First-principles data

According to r2SCAN, orthorhombic Ni3RhZn4 in Pmmm, no. 47 has a heat of formation of -0.31 eV per atom.

According to r2SCAN+U, monoclinic CaO6V3 in P2_1/c, no. 14 has a heat of formation of -2.74 eV per atom.

At the r2SCAN level, cubic Mn2NiTe4 in Fd-3m, no. 227 shows a heat of formation of -0.38 eV per atom.

According to r2SCANh, triclinic LuMoO4 in P-1, no. 2 has a heat of formation of -2.82 eV per atom.